Ca3Ga2O6 (space group I4/mmm), at 3 GPa
functional: DFT-PBEsol
low-frequency dielectric constant: 45.1

AlVO₄ (space group P2/c, no. 13), at 3 GPa
functional: DFT-r2SCAN
low-frequency dielectric constant: 30.6